Calculated properties

According to DFT-PBE, Zr2CoAg (Amm2, #38) (-1.5% biaxial strain in the (010) plane) has a density of states within about 0.2 eV of the Fermi level of 0.928 states/eV per atom, a mean Fermi velocity of 2.217 10⁵ m/s, an energy relative to the unstrained cell of 4.049 meV/atom and a mean in-plane stress, positive in tension of -1.855 GPa.
At the r2SCAN+rVV10 level, AgMo3 (Pm-3m) shows a density of states within about 0.2 eV of the Fermi level of 0.550 states/eV per atom and a mean Fermi velocity of 6.819 10⁵ m/s.